## Hf6Nb6SnSi3 in R-3
r²SCAN results
mean atomic volume: 18.5 Å³/atom